Calculations on a ScAl<sub>2</sub>(11-20) slab (space group P6/mmm) (11.1 Å film) with PET-OMat-S (machine-learned potential) yield a surface energy γ of 1.19 J m-2. With PBEsol, we obtain for the (110) surface of V4MoPt5 (space group P4/mmm) (3.8 Å film) a surface energy γ of 2.76 J m-2. With LDA, we obtain for the (010) surface of TiTaAl2C4 (space group C2/m) (7.7 Å film) (remark: doubtful: it includes the strain energy of another functional's geometry) a surface energy γ of 3.07 J m-2. Calculations on an YFe<sub>4</sub>As<sub>2</sub>(100) slab (space group P4<sub>2</sub>/mnm) (3.6 Å film) with PBEsol yield a surface energy γ of 1.90 J m-2. With PBEsol, we obtain for the (11-20) surface of TaNiSi (space group R-3m) (3.9 Å film) a surface energy γ of 2.18 J m-2. With r2SCAN, we obtain for a Pb<sub>3</sub>SnO<sub>6</sub>(11-20) slab (space group R-3) (8.9 Å film) (remark: doubtful: the cells may differ in a second way, such as a distortion that only some of them made, so their differences needn't come from the stated change) a surface energy γ of 0.87 J m-2. Calculations on an AlSnS<sub>2</sub>(11-20) slab (space group R-3m) (6.9 Å film) with HSE06 (remark: doubtful: it includes the strain energy of another functional's geometry) yield a surface energy γ of 0.29 J m-2. With PBEsol, we obtain for the (10-10) surface of IrZnGa (space group P-62m) (14.4 Å film) a surface energy γ of 1.58 J m-2. Calculations on a Pt<sub>2</sub>Pd<sub>3</sub>Cu(110) slab (space group P4/mmm) (7.8 Å film) with optB88-vdW (remark: doubtful: it includes the strain energy of another functional's geometry) yield a surface energy γ of 1.85 J m-2. With PET-MAD-S 1.6+D3(BJ) (machine-learned potential), we obtain for a PbBrI(001) slab (space group Pnma) (10.6 Å film) (remark: doubtful: the cell's symmetry or starting geometry may have kept it from a lower structure) a surface energy γ of 0.35 J m-2. With HSE06, we obtain for the (110) surface of NiSn6Bi (space group C2/m) (3.4 Å film) (remark: doubtful: it includes the strain energy of another functional's geometry) a surface energy γ of 0.61 J m-2. Calculations on the (110) surface of USb (space group Fm-3m) (8.6 Å film) with MACE-MPA-0 (machine-learned potential) yield a surface energy γ of 1.11 J m-2. With PBEsol, we obtain for a BeAg2SnTe4(100) slab (space group I-42m) (15.1 Å film) a surface energy γ of 0.47 J m-2. Calculations on the (001) surface of Ti5Ru6Sb (space group Immm) (13.0 Å film) with SevenNet-l3i5 (machine-learned potential) yield a surface energy γ of 2.31 J m-2. With r2SCAN, we obtain for a Ba<sub>2</sub>SrSeO<sub>6</sub>(110) slab (space group Fm-3m) (11.8 Å film) a surface energy γ of 1.19 J m-2. Calculations on the (100) surface of In2Ga2AlSb5 (space group I-4m2) (4.4 Å film) with PBEsol yield a surface energy γ of 0.43 J m-2.